- MgHgZn2Te4 [Aem2]: r²SCAN-L (remark: doubtful: it includes the strain energy of another functional's geometry) energy difference ΔE with respect to the I-42m ordered configuration -3.101 meV per atom